| compound | symmetry | case | method | ratio of coherences' conductivity κ$_{C}$ to total lattice thermal conductivity at 300 K (Boltzmann equation, machine-learned force field) [%] | relative weight of the four-phonon channel in the scattering of phonons that carry heat, from MLIP-based Boltzmann transport at 300 K [%] | MFP below which phonons contribute 50% of κ$_{lat}$ at 300 K (ML potential, BTE) [nm] | MLIP lattice thermal conductivity in the a direction at 300 K from the phonon BTE [W/m-K] | MLIP-based phonon thermal conductivity in the b direction at 300 K from Boltzmann transport theory [W/m-K] | c-axis κ$_{lat}$ at 300 K from Boltzmann transport with a machine-learned force field [W/m-K] |
|---|---|---|---|---|---|---|---|---|---|
| Rh$_{7}$As$_{5}$Se$_{11}$ | R3 | temperature: 300 | Boltzmann equation in PET-MAD, on a structure that the potential relaxed and DFT didn't | 1.28 | 2.5 | 101.2 | 11.29 | 11.29 | 11.53 |
| ordered Cd$_{0.25}$Zn$_{0.75}$S | P$\bar{4}$3m | temperature: 300 | Boltzmann equation in PET-MAD, on a structure that the potential relaxed and DFT didn't | 2.00 | 19.0 | 202.3 | 14.10 | 14.10 | 14.10 |
| stannite Cu$_{2}$HgSiTe$_{4}$ | - | temperature: 300 | Boltzmann equation in PET-MAD, on a structure that the potential relaxed and DFT didn't | 2.36 | 18.4 | 122.8 | 3.06 | 3.06 | 2.77 |
| FeSn$_{2}$SbO$_{8}$ | Cmmm | temperature: 300 | Boltzmann equation in PET-OMat, on a structure that the potential relaxed and DFT didn't | 1.42 | 4.2 | 62.6 | 20.33 | 19.69 | 29.00 |
| AgMnGe$_{2}$O$_{6}$ | C2/c | temperature: 300 | Boltzmann equation in PET-OMat, on a structure that the potential relaxed and DFT didn't | 22.71 | 13.4 | 9.4 | 1.82 | 2.00 | 2.36 |
| ZnInAl$_{2}$As$_{3}$Se | Pmm2 | temperature: 300 | Boltzmann equation in PET-MAD, on a structure that the potential relaxed and DFT didn't | 0.56 | 9.4 | 155.1 | 12.47 | 16.05 | 7.51 |
| BaOs$_{2}$O$_{6}$ | P$\bar{3}$1m | temperature: 300 | Boltzmann equation in PET-OMat, on a structure that the potential relaxed and DFT didn't | 5.66 | 8.9 | 12.6 | 4.20 | 4.20 | 1.80 |
| AcTaO$_{4}$ | Cmc2$_{1}$ | temperature: 300 | Boltzmann equation in PET-MAD, on a structure that the potential relaxed and DFT didn't | 17.78 | 6.9 | 4.2 | 3.88 | 1.08 | 1.96 |
| Rb$_{2}$UMoSb$_{2}$O$_{12}$ | P2$_{1}$ | temperature: 300 | Boltzmann equation in PET-OMat, on a structure that the potential relaxed and DFT didn't | 47.00 | 8.0 | 2.0 | 1.09 | 1.20 | 1.12 |
| TlPbAl$_{3}$SiO$_{8}$ | Pc | temperature: 300 | Boltzmann equation in PET-MAD, on a structure that the potential relaxed and DFT didn't | 49.87 | 20.3 | 1.1 | 1.40 | 1.35 | 1.15 |
| MgW$_{6}$O$_{12}$ | R3 | temperature: 300, grain: 50 | Boltzmann equation in PET-MAD, on a structure that the potential relaxed and DFT didn't | 1.54 | 3.5 | 140.9 | 7.37 | 7.37 | 15.10 |
| ZnBeO2 | P-4m2 | temperature: 300, grain: 20 | Boltzmann equation in PET-MAD, on a structure that the potential relaxed and DFT didn't | 0.41 | 4.8 | 60.2 | 43.25 | 43.25 | 33.55 |